Simulation summary

gaseous WOS⁻, quartet, anion of: oxosulfidotungsten / ωB97X-D3(BJ) / W-O distance 1.732 Å / W-S distance 2.212 Å / O-W-S angle 133 degrees